DFT results

Compound & Space group & Functional & Conduction-band effective mass [m_e] \\
\hline
CsUPuO6 & Imma & DFT-r2SCAN & 34.00 \\
tetragonal MnRhSnO6 & P42nm, no. 102 & r²SCAN+U & 6.50 \\
orthorhombic K3VSi2O7 & Cmcm, no. 63 & r²SCAN+U & 3.60 \\
monoclinic K2NaUBr8 & P2/m, no. 10 & r²SCAN+U & 11.00 \\